Crystal  Symmetry  System  Functional  Remark  Height of the highest saddle point above the substitutional configuration of the diffusing atom [eV]
Nb  Im-3m  Be migration by the interstitial mechanism  PBEsol on r²SCAN geometries  the same calculation in r2SCAN missed its lab check  1.84